{"formula": "Ca4Sr2Ba3", "sg": "C2/m, monoclinic", "xc": "DFT (r2SCAN)", "elastic constant C46 [GPa]": 1.9}
{"formula": "PuZnRbF6", "sg": "Imma, orthorhombic", "xc": "r2SCAN+U", "4p orbital population per Rb atom (occupied states)": 6.0, "occupied Rb 4p band center relative to the valence band maximum [eV]": -10.20, "3d orbital population per Zn atom (occupied states)": 10, "occupied Zn 3d band center relative to the valence band maximum [eV]": -5.38, "6d orbital population per Pu atom (occupied states)": 0.9, "occupied Pu 6d band center relative to the valence band maximum [eV]": -5.79}
{"formula": "Mg3In2S6", "sg": "P3m1", "xc": "r2SCAN + spin-orbit coupling", "spin-orbit-induced spin splitting in the valence band [meV]": 8, "SOC-induced conduction-band spin splitting [meV]": 0.00}
{"formula": "Rb8SnO6", "sg": "P63cm", "xc": "r2SCAN+rVV10", "mean atomic volume [A^3/atom]": 23.7}
{"formula": "Pd4TiHf", "sg": "C2/m, monoclinic", "xc": "DFT (r2SCAN)", "electric field gradient Vzz at Hf [×10²¹ V/m²]": -8.94, "asymmetry parameter of the electric field gradient at Hf": 0.09, "modulus of the hafnium nuclear quadrupole coupling e²Qq/h [MHz]": 729, "highest pure quadrupole resonance frequency of hafnium [MHz]": 156, "electric field gradient Vzz at Ti [×10²¹ V/m²]": -1.42, "asymmetry parameter of the electric field gradient at Ti": 0.44}
{"formula": "SnCs2IBr3", "sg": "I4mm, tetragonal", "xc": "r2SCAN+rVV10 shifted to the HSE06 gap", "refractive index at 589 nm (E ⊥ c)": 2.22, "real part of the refractive index for E ∥ c at 589 nm": 2.09}
{"formula": "RbLiSO3·2H2O", "sg": "Cm, monoclinic", "xc": "hybrid DFT (HSE06)", "calculated min. direct gap [eV]": 6.67, "calculated band gap including spin-orbit coupling [eV]": 6.18}
{"formula": "Y4Pd3Pt", "sg": "Pmm2", "xc": "DFT (r2SCAN)", "real permittivity ε′ at 633 nm": -2.3, "ε″(633 nm)": 14}
{"formula": "Zn2LaCa2Ge2", "sg": "R-3m, rhombohedral", "xc": "r2SCAN+rVV10", "average interband ε₂ between 800 and 2500 nm": 21}
{"formula": "RuTl2Cl2F4", "sg": "P-1, triclinic", "xc": "DFT (r2SCAN)", "3p orbital population per Cl atom (occupied states)": 5.3, "occupied Cl 3p band center relative to the valence band maximum [eV]": -3.04, "2p orbital population per F atom (occupied states)": 5.5, "occupied F 2p band center relative to the valence band maximum [eV]": -4.78}
{"formula": "Sc2HgTl", "sg": "Fm-3m", "xc": "DFT (r2SCAN)", "bare Drude plasma energy [eV]": 3.94, "lowest plasmon frequency [eV]": 6.90, "solar absorptance at zero transmittance [%]": 45, "daylight transmission at 10 nm thickness [%]": 24, "average interband ε₂ between 800 and 2500 nm": 29}
{"formula": "CaGa2O7B2", "sg": "R32, rhombohedral", "xc": "DFT (r2SCAN)", "⟨V_Bader⟩(Ca) [Å3]": 12.1, "⟨V_Bader⟩(Ga) [Å3]": 9.0, "⟨V_Bader⟩(B) [Å3]": 1.7, "⟨V_Bader⟩(O) [Å3]": 17.1}
{"formula": "Sc2MgHfN", "sg": "P4/mmm", "xc": "DFT (r2SCAN)", "mean atomic volume [A^3/atom]": 18.0}
{"formula": "AmAgFr2Br6", "sg": "Fm-3m, cubic", "xc": "r2SCAN+rVV10", "conduction-band density-of-states effective mass [mₑ]": 3.4, "effective DOS Nc (T = 300 K) [cm^-3]": 1.6e+20, "energy separation to the next conduction band of the same spin [eV]": 2.66, "hole effective mass mp* [mₑ]": 2.1, "hole density-of-states effective mass [mₑ]": 3.2, "effective density of states in the valence band at room temperature [cm^-3]": 1.4e+20}
{"formula": "PuLiRbCl6", "sg": "P-31c, trigonal", "xc": "r2SCAN+rVV10", "mh (∥ ab) [mₑ]": 21}
{"formula": "GaInMg2La", "sg": "I4mm, tetragonal", "xc": "DFT (r2SCAN)", "intensity reflection coefficient at 450 nm [%]": 56, "intensity reflection coefficient at 550 nm [%]": 58, "intensity reflection coefficient at 633 nm [%]": 56, "intensity reflection coefficient at 650 nm [%]": 57}
{"formula": "Pt6MnTi", "sg": "P6_3/mmc, hexagonal", "xc": "DFT (r2SCAN)", "E_f [eV per atom]": -0.70}
{"formula": "Ga4RuNi3Y2", "sg": "P-4m2, tetragonal", "xc": "DFT (r2SCAN)", "maximum ρλ over the transport axes [×10⁻¹⁶ Ω m²]": 26.3}
{"formula": "Fe2LaBa2O7", "sg": "I4/mmm, tetragonal", "xc": "r2SCAN+U", "site-resolved magnetic moment (Fe) [μB]": 3.74}
{"formula": "Nb4GaTe6Se2", "sg": "Imm2, orthorhombic", "xc": "r2SCAN+rVV10", "closest Nb–Se contact distance [Å]": 2.52, "closest Ga–Te contact distance [Å]": 2.60, "closest Nb–Te contact distance [Å]": 2.73}
{"formula": "BiKRbCs", "sg": "F-43m, cubic", "xc": "hybrid DFT (HSE06)", "calculated min. direct gap [eV]": 1.05, "calculated band gap including spin-orbit coupling [eV]": 0.57, "calculated smallest direct gap including spin–orbit coupling (SOC) [eV]": 0.57}
{"formula": "Zn2La3Ge4", "sg": "C2/m, monoclinic", "xc": "DFT (r2SCAN)", "mean atomic volume [A^3/atom]": 22.9}
{"formula": "Y3TeSe2", "sg": "P-3m1, trigonal", "xc": "r2SCAN+rVV10", "bare Drude plasma energy [eV]": 4.53, "minimum unscreened ħω_p over polarizations [eV]": 4.33, "lowest plasmon frequency [eV]": 2.58, "width of the transparent window on the high-energy side of the plasmon [eV]": 0.00, "negative of the ratio of the real to the imaginary part of the permittivity at 633 nm": 1.4, "solar absorptance at zero transmittance [%]": 36}
{"formula": "AuNiV2", "sg": "P4/mmm, tetragonal", "xc": "r2SCAN + spin-orbit coupling", "orbital moment per V atom (M ∥ c) [μB]": -0.019, "orbital moment μL of V for spins parallel to the a axis [μB]": -0.007}
{"formula": "SnTi3Hf3", "sg": "P6_3/m, hexagonal", "case": "Mössbauer hyperfine parameters of 119Sn", "xc": "DFT (r2SCAN)", "δ(Sn) relative to CaSnO3 or SnO2 [mm/s]": 1.51, "Sn Mössbauer ΔEQ [mm/s]": 0.11, "electric field gradient Vzz at Sn [×10²¹ V/m²]": -1.27, "asymmetry parameter of the electric field gradient at Sn": 0.03}
{"formula": "CoSn(SO4)2", "sg": "P-1", "xc": "r2SCAN+U", "AFM–PM transition temperature TN [K]": 1.8, "mean-field ordering temperature [K]": 7.1, "TCW [K]": -6.4, "spin wave (SW) bandwidth WSW [meV]": 1.3, "fastest spin-wave speed [km s⁻¹]": 0.93, "spin-wave velocity along the slowest direction [km s⁻¹]": 0.10}
{"formula": "Y6Ru2Cu", "sg": "Immm", "xc": "DFT (r2SCAN)", "energy width ΔE of the hyperbolic window [eV]": 0.00, "average interband ε₂ between 800 and 2500 nm": 40}
{"formula": "Ag3Pd12Sb", "sg": "P4/mmm, tetragonal", "case": "Mössbauer hyperfine parameters of 121Sb", "xc": "DFT (r2SCAN)", "δ(Sb) relative to InSb [mm/s]": 0.81, "electric quadrupole interaction parameter eQV_zz for antimony [mm/s]": 1.56, "electric field gradient Vzz at Sb [×10²¹ V/m²]": -3.55, "asymmetry parameter of the electric field gradient at Sb": 0.00}
{"formula": "AuRb3H6", "sg": "I4/mmm, tetragonal", "xc": "r2SCAN + spin-orbit coupling", "spin-orbit-induced spin splitting in the valence band [meV]": 0.00, "valence-band spin-splitting constant [eV Å]": 0.00, "SOC-induced conduction-band spin splitting [meV]": 0.00, "conduction-band spin-splitting constant α [eV Å]": 0.00}
{"formula": "C18H14N2O3S", "sg": "P-1, triclinic", "xc": "r2SCAN+rVV10", "E_f [eV per atom]": -0.09}
{"formula": "Mo2Nb2Ta3", "sg": "R-3m, rhombohedral", "xc": "DFT (r2SCAN)", "5d orbital population per Ta atom (occupied states)": 4.0, "EF-referenced center of mass of the occupied Ta 5d partial DOS [eV]": -1.84, "4d orbital population per Nb atom (occupied states)": 4.2, "EF-referenced center of mass of the occupied Nb 4d partial DOS [eV]": -1.95, "4d orbital population per Mo atom (occupied states)": 5.3, "EF-referenced center of mass of the occupied Mo 4d partial DOS [eV]": -1.94}
{"formula": "SnUIn2Br8", "sg": "P-1, triclinic", "xc": "r2SCAN+U", "magnetization [T]": 0.050}